Simulation summary

r2SCAN gives LiCaInN$_2$ [P2$_1$/c] an average Bader volume per Li atom of 3.2 Å3, an average Bader volume per Ca atom of 12.1 Å3, an average Bader volume per In atom of 16.0 Å3 and an average Bader volume per N atom of 18.0 Å3.
r2SCAN+rVV10 gives TiV$_2$Te$_6$ [C2/m] an average Bader volume per Ti atom of 10.8 Å3, an average Bader volume per V atom of 11.6 Å3 and an average Bader volume per Te atom of 33.7 Å3.
r2SCAN gives TbPtP [P-6m2] an average Bader volume per Tb atom of 15.8 Å3, an average Bader volume per Pt atom of 22.7 Å3 and an average Bader volume per P atom of 18.7 Å3.
r2SCAN predicts that Y$_3$Pt$_2$Sn$_4$ [C2/m] has an average Bader volume per Y atom of 16.8 Å3, an average Bader volume per Pt atom of 29.3 Å3 and an average Bader volume per Sn atom of 27.9 Å3.
r2SCAN predicts that Yb$_2$Co$_3$Ga$_9$ [Cmcm] has an average Bader volume per Yb atom of 15.0 Å3, an average Bader volume per Co atom of 14.2 Å3 and an average Bader volume per Ga atom of 15.8 Å3.
r2SCAN gives LaMg$_5$Ga$_3$ [Cmcm] an average Bader volume per La atom of 27.7 Å3, an average Bader volume per Mg atom of 7.9 Å3 and an average Bader volume per Ga atom of 45.3 Å3.
r2SCAN predicts that Tb5Tl3 [P63/mcm] has an average Bader volume per Tb atom of 23.1 Å3 and an average Bader volume per Tl atom of 39.7 Å3.
r2SCAN gives La$_2$Pd$_{17}$ [R$\bar{3}$m] an average Bader volume per La atom of 20.7 Å3 and an average Bader volume per Pd atom of 16.7 Å3.
r2SCAN predicts that LaZn$_6$ [Pnma] has an average Bader volume per La atom of 21.9 Å3 and an average Bader volume per Zn atom of 16.5 Å3.
r2SCAN+rVV10 predicts that FeC4PH12Br4 [F-43m] has an average Bader volume per Fe atom of 12.5 Å3, an average Bader volume per C atom of 13.2 Å3, an average Bader volume per P atom of 6.2 Å3, an average Bader volume per H atom of 6.4 Å3 and an average Bader volume per Br atom of 39.5 Å3.
r2SCAN gives Ta5Au [Cmmm] an average Bader volume per Ta atom of 17.0 Å3 and an average Bader volume per Au atom of 21.7 Å3.
r2SCAN+rVV10 gives LiTlSe2 [I-42d] an average Bader volume per Li atom of 3.7 Å3, an average Bader volume per Tl atom of 26.3 Å3 and an average Bader volume per Se atom of 38.5 Å3.